DFT results

compound  space group  system  theory  remark  E_f [eV atom⁻¹]  measured
InGa2N3  C2221  -  r²SCAN  -  -0.4  -
klockmannite copper(II) selenide  -  -  optB86b-vdW  doubtful: it includes the strain energy of another functional's geometry  -0.1  formation enthalpy -39.5 kJ/mol (298 K)
Ag₂NiSn  Fm-3m  -  PBEsol  -  0.1  -
cubic lead titanate  Pm-3m  starting symmetry: Pmmm  PBE  doubtful: it includes the strain energy of another functional's geometry  -2.3  PbTiO3 (distorted CaTiO3 type, P4mm): formation enthalpy -286.5 kcal/mol, or -2.485 eV/atom (298 K)